Calculated properties

Compound; Symmetry; Case; Method; Average DOS within approximately ±0.4 eV of the Fermi level [states/eV per atom]
NbSe; P-6m2; -; rVV10; 0.776
La4Pt2Pd6Al7Ni; P-42m; dopants far apart; HISS; 0.531
WMo2Ge3Si3; Cm; point defect Nb_Mo (next to 6 Ge and 4 Si), 1 in every 6 substituted; r2SCAN; 0.202
Ba3SrPt3; R-3; neutral point defect V_Ba, calculated in a cell of 28 atoms; HSE06; 0.410